Crystal, Space group, Case, Functional, Result
orthorhombic CaB₂S₄, "Cccm, no. 66", electrons, r²SCAN + spin-orbit coupling, "S (300 K, doping 1e+18 cm⁻³) -427 μV/K; S (300 K, doping 1e+19 cm⁻³) -234 μV/K; S (300 K, doping 1e+20 cm⁻³) -79 μV/K"
tetragonal CdIn₂Se₄ (cadmium indium selenide), "I-42m, no. 121", holes, r²SCAN + spin-orbit coupling, "S (300 K, doping 1e+18 cm⁻³) 450 μV/K; S (300 K, doping 1e+19 cm⁻³) 270 μV/K; S (300 K, doping 1e+20 cm⁻³) 146 μV/K; S (300 K, doping 1e+21 cm⁻³) 55 μV/K"